DFT results

HSE06 ΔSCF on r²SCAN geometries predicts that a vacancy–niobium defect pair (Va_Hf–Nb_Hf) in monoclinic hafnium(IV) oxide (charge -3, atom: O with 2 Hf at 1.93 to 2.00 Å, 2.1 Å from the defect) (remark: such values missed their lab check) has an oxygen 1s core-electron binding energy minus its value at the same site in the defect-free lattice of -1.67 eV and an O 1s binding energy minus its site-averaged value in the defect-free lattice of -1.93 eV.
r2SCAN predicts that an ordinary Hf-O bond near the o-phase Hf0.5Zr0.5O2(100)/a-SiO2 interface (0.2 Å into the orthorhombic Hf0.5Zr0.5O2 from interface 1, total charge 0, reaction: among the atoms of Hf-O + HF, a step that breaks Zr-O, Hf-O, Hf-O, Hf-O, Si-O and F-H and forms Zr-O, Hf-O, Hf-O, Si-F and O-H) (remark: one path at one site in one model; a more direct path may be much lower; an end point may not be fully relaxed; the path dips below its end; only H's modes are counted, with one too many at the saddle; not checked against measurements) has a forward-barrier shift from zero-point motion with hydrogen of -0.072 eV, a forward-barrier shift from zero-point motion with deuterium of -0.051 eV, a ZPE correction to the reverse activation energy (H) of -0.083 eV, a ΔZPE of the reverse barrier with deuterium of -0.058 eV, a ΔE_ZPE (reaction, H) of 0.010 eV and a ZPE(final state) − ZPE(initial state), D isotope of 0.007 eV.
PBEsol predicts that a 4-atom magnesium cluster on the bare (0001) face of β-Si3N4 (not reacted with the substrate) (remark: the same calculation in r2SCAN+rVV10 missed its lab check; an atom lies within the surface; the surface is metastable, as it has a lower form) has an energy of the heaped or upright form relative to the flat-lying form of 1.65 eV.
transition-state theory with Eckart tunneling on ωB97M-V//ωB97X-D3(BJ) gives the gas-phase protolysis Pt(CH3)2(cod) + (CH3)3CNH2 → Pt((CH3)3CNH)(CH3)(cod) + CH4 (cod: 1,5-cyclooctadiene) (remark: this method missed its lab check on rates) a common logarithm of the high-pressure limiting rate coefficient in cm³ molecule⁻¹ s⁻¹ at 100 °C of -38.1, a common logarithm of the high-pressure limiting rate coefficient in cm³ molecule⁻¹ s⁻¹ at 200 °C of -33.8, a common logarithm of the high-pressure limiting rate coefficient in cm³ molecule⁻¹ s⁻¹ at 300 °C of -30.7 and a common logarithm of the high-pressure limiting rate coefficient in cm³ molecule⁻¹ s⁻¹ at 400 °C of -28.5.
HSE06 gives a vacancy–scandium defect pair (Va_O–Sc_Hf) in hafnium zirconate (space group Pc) (polar orthorhombic phase, Hf and Zr in alternate (001) planes, charge 0, spin 1/2, on the O site with 2 Hf and 1 Zr at a mean 2.11 Å, about C1 symmetry, nucleus: Zr with 7 O at 2.04 to 2.28 Å, 3.54 Å from the atom with the most spin) (remark: the isotropic part lacks core polarization) an axial hyperfine parameter b of ⁹¹Zr (defined by A∥ = a + 2b) of -0.55 MHz.
LAK on r²SCAN geometries gives an O atom (bonded to 3 In and 1 Zn; 3.04 Å from the defect) at an O vacancy holding one H (charge +1; as H on metal; the missing O was bonded to 4 In and 1 Zn; nearest metals Zn at 2.1 Å, In at 2.3 Å, In at 2.3 Å, In at 2.5 Å and In at 2.7 Å) in amorphous oxide of In and Zn in the atomic ratio 2:1 (remark: such values missed their lab check; a learned potential made the glass; the sign means little, as η is near 1) a ¹⁷O quadrupolar coupling constant C_Q of -0.51 MHz.
HSE06 ΔSCF on r²SCAN+rVV10 geometries gives an N atom (bonded to 2 C, and to Ge of the surface) of intact adsorbed pyridine on Si0.5Ge0.5(100)-(2×1), with one Cl on each dimer atom (coverage 0.82 per nm²) (remark: one random arrangement of the alloy; a bond of the surface opens; less sure, as electrons probably drifted into a level that the hole pulls down) a N 1s BE (vs. E_vac of the adsorbate-free surface, one-point calibration to experiment) of 406.40 eV.
r2SCAN gives a hydrogen–beryllium defect pair (H_i–Be_Ga) in CuAu-I ordered GaInAs2 (In and Ga in alternate (001) planes (the real alloy is mostly random), charge 0, Cs symmetry, local vibrational mode: the highest of 6, mainly a stretch of As-H) (remark: the cell may be too small) a harmonic frequency of 2037 cm⁻¹, a harmonic wavenumber for a supercell of 64 lattice sites with single-k-point sampling of 2037 cm⁻¹ and an ω_harm (defect H → D) of 1450 cm⁻¹.
transition-state theory on HSE06-D3(BJ)//r²SCAN+rVV10 predicts that the reaction O-W(NtBu)2(NMe2)* + OH → O-W(NtBu)2(OH)* + NMe2 (ligand's substitution by a radical; following O-H* + W(NtBu)2(NMe2)2 → O-W(NtBu)2(NMe2)* + HNMe2; the grafted W is bonded to one O of the surface) on silanol-terminated SiO2(101) in the α-cristobalite structure, αOH = 4.9 OH/nm² (single silanols only) (cell cross-section 1.63 nm² parallel to the surface) (remark: not checked against measurements; depends on whether the radical takes a hydrogen bond; the products lie above the transition state; the surface has already gained unpaired spins) has a log10 k (s⁻¹) for barrier crossing from the adsorbed state, 100 °C of 8.5, a log10 k (s⁻¹) for barrier crossing from the adsorbed state, 200 °C of 9.6, a log10 k (s⁻¹) for barrier crossing from the adsorbed state, 300 °C of 10.3 and a log10 k (s⁻¹) for barrier crossing from the adsorbed state, 400 °C of 10.8.
PBE0-D3(BJ)//ωB97X-D3(BJ) gives the metathesis reaction B(CH3)3 + GeH4 → BH(CH3)2 + GeH3CH3 in the gas phase (remark: not checked against measurements) an enthalpy of the singlet transition state relative to the separated reactants at 298 K of 125.2 kJ mol⁻¹.
ωB97M-V/C-PCM//B3LYP-D4 with no outer waters predicts that the solution-phase equilibrium C2H4O3 + [Zr(OH)2(H2O)6]²⁺ ⇌ [Zr(C2H3O3)(OH)(H2O)5]²⁺ + 2 H2O (solvent: water) (ligand, in any protonation state: glycolate) (remark: not checked against measurements, and ωB97M-V/SMD's mean absolute error on binding constants is 9.3 log units) has a decadic logarithm of Keq at 25 °C of 3.6.
BEEF-vdW on rescaled rev-vdW-DF2 geometries predicts that subsurface interstitial O under the Al/Ru-terminated RuAl(110) surface (the most weakly bound atom of an adsorbed layer of 5.3 O atoms/nm² (4 per cell), with the others left on the surface, most stable site 2.15 to 4.3 Å deep) (remark: the same calculation in rev-vdW-DF2 missed its lab check on pure metals) has a ΔE vs. O(ads) of 2.33 eV.
HSE06 predicts that interstitial O near the interface of Al2O3 on Al0.25Ga0.75N(0001) (5.4 Å into the Al0.25Ga0.75N from interface 2, the N face, (000-1), of Al0.25Ga0.75N against Al2O3, bonded to 2 Al + 2 Ga at charge +2, bonded to 2 Al + 1 N at charge 0) (remark: one site in one model; the defect moves or rebonds away from this site; this method missed its lab check) has an A_iso(14N) of the atom with the highest spin population, q = +2 of 14.2 MHz.
r²SCAN+rVV10 on rescaled rev-vdW-DF2 geometries gives one Cu atom filling a single Si vacancy 2.6 Å beneath the Si/Ti-terminated (0001) facet of Ti5Si3 (remark: the same calculation in rev-vdW-DF2 missed its lab check on pure metals; the slab may have a lower magnetic state) an energy to replace one silicon atom with copper using the elemental solids as reservoirs of 2.00 eV and a segregation energy E_seg with respect to the same type of site at a depth of 5.1 Å (negative if this site is favoured) of -0.21 eV.
r2SCAN predicts that a hydrogen–vacancy defect pair (H_i–Va_B) in c-boron monoarsenide (charge 0, C3v symmetry, local vibrational mode: the highest of 2, mainly a stretch of As-H) has a Δω_harm (H→D at the defect) of -614.4 cm⁻¹ and a harmonic H/D frequency ratio with the defect's H replaced by D of 1.404.
HSE06 on r²SCAN geometries gives an In atom (bonded to 6 O at 2.11 to 2.36 Å) in amorphous In-Ga-Zn-O (In:Ga:Zn = 3:2:1) (no defects, quench #5) (remark: such values missed their lab check, which had only other elements; a learned potential made the glass) a ¹¹⁵In quadrupolar coupling constant C_Q of 137 MHz.